Simulation summary

At the DFT-PBEsol level, Co3Al [P4/mmm] shows a spin polarization around the Fermi energy of -60.93 % and a largest on-site spin moment of 1.697 μB.

At the DFT-PBEsol level, tetragonal Co$_{3}$MnNi$_{3}$Pt [No. 99] shows a density of states within about 0.2 eV of the Fermi energy of 0.957 states/eV per atom, a spin polarization around the Fermi energy of -51.56 % and a largest on-site spin moment of 3.172 μB.

At the DFT (r2SCAN) level, hexagonal AgAl$_{2}$CuO$_{4}$ [No. 187] shows a cell volume per atom of 10 Å³ per atom.

According to r2SCAN+rVV10, monoclinic AlGa$_{3}$S$_{4}$Sn$_{4}$ [No. 6] (under 4.5 GPa pressure) (remark: doubtful: the cells may differ in a second way, such as a distortion that only some of them made, so their differences needn't come from the stated change) has a density of states within about 0.4 eV of the Fermi energy of 0.245 states/eV per atom.

According to optPBE-vdW, CrMnSb2O8 [Cmmm] (+2.25% shear strain between [010] and [100]) has a density of states within about 0.4 eV of the Fermi energy of 0.192 states/eV per atom, a spin polarization around the Fermi energy of 55.99 % and a largest on-site spin moment of 3.512 μB.

At the DFT (r2SCAN) level, ThSi2-type PuSi$_{2}$ (remark: not the ground state; doubtful: the cell isn't fully relaxed) shows a total magnetic moment per atom of 1.8 Bohr magnetons per atom.

According to DFT-PBEsol, tetragonal CdLiRbSe$_{2}$ [No. 119] has an enthalpy of formation of -1.0 eV atom⁻¹.

At the TASK level, monoclinic As$_{3}$PRu$_{2}$ [No. 6] ((001)-plane biaxial strain: +2.4%) shows a computed VBM–CBM gap of 0.4 eV.

According to DFT (r2SCAN), orthorhombic AgAuNa$_{2}$Te$_{2}$ [No. 38] has a theoretical density of 6.308 g/cc, a mean nearest-neighbor separation of 2.933 Å, an a-axis length of 8.327 Å, a cell parameter along the b axis of 9.398 Å and a c lattice constant of 16.31 Å.

At the DFT (r2SCAN) level, orthorhombic BPt$_{2}$ [No. 58] (under 4 GPa pressure) shows a density of states within about 0.2 eV of the Fermi energy of 0.218 states/eV per atom.

At the r2SCAN+D3(BJ) level, beta-GaS shows a m$_{e}$* of 0.45 m0.

At the hybrid DFT (HSE06) level, TiCr5Tl2 [P-4m2] shows a density of states within about 0.2 eV of the Fermi energy of 0.404 states/eV per atom.

At the PET-OMat-S (machine-learned potential) level, monoclinic H$_{7}$SrTa [No. 11] shows a cell volume per atom of 10 Å³ per atom.

According to hybrid DFT (HSE06), monoclinic In$_{2}$N$_{5}$Sc$_{2}$Y [No. 15] (remark: doubtful: it includes the strain energy of another functional's geometry) has an energy relative to the Imm2 ordering of -1.704 meV atom⁻¹.

According to DFT (r2SCAN), tetragonal BaGePt$_{3}$ [No. 107] (fixed BaAu$_{3}$Ge cell) has a density of states within about 0.2 eV of the Fermi energy of 0.591 states/eV per atom.

According to DFT-PBEsol, chalcopyrite P$_{2}$SnZn [No. 122] ((110)-plane biaxial strain: +2%) has a cell volume per atom of 23 Å³ per atom.

In the lab, O5Ta2 (phase not stated) shows a band gap of 4.0 eV (n-type). According to GW (G0W0 from HSE06), monoclinic O$_{5}$Ta$_{2}$ [No. 12] (uniaxially strained by +2.4% along [001]) has a computed VBM–CBM gap of 5.6 eV.

According to DFT (LDA), C7H8N4S [P21] has a computed minimum direct energy gap of 2.596 eV.

According to DFT (r2SCAN), TaCrIr6 [P4/mmm] has a density of states within about 0.2 eV of the Fermi energy of 0.616 states/eV per atom, a spin polarization around the Fermi energy of 35.15 %, a largest on-site spin moment of 2.477 μB and an orbital contribution to the magnetic moment of the most magnetic element of 0.027 μB.

At the r2SCAN-L level, tetragonal Hg$_{2}$S$_{3}$Sn$_{2}$Te [No. 99] (remark: doubtful: it includes the strain energy of another functional's geometry) shows an enthalpy of formation of -0.2 eV atom⁻¹.

At the DFT (r2SCAN) level, monoclinic Co$_{2}$Ga$_{3}$Mg$_{2}$ [No. 12] shows a cell volume per atom of 15 Å³ per atom.

At the TM level, cubic Lu$_{3}$OTi [No. 221] shows a total magnetic moment per atom of 0.4 Bohr magnetons per atom.

According to DFT (r2SCAN), tetragonal CGe$_{2}$Sn$_{3}$ [No. 115] (uniaxially strained by +1.5% along [001]) has a density of states within about 0.4 eV of the Fermi energy of 0.128 states/eV per atom, an elastic strain energy of 1.305 meV atom⁻¹ and a tension-positive uniaxial stress of 1.180 GPa.

According to PET-OMat-S (machine-learned potential), hexagonal CMnTa [No. 189] (remark: without LO-TO splitting) has a maximum zone-center phonon frequency (no LO-TO splitting) of 515 cm⁻¹.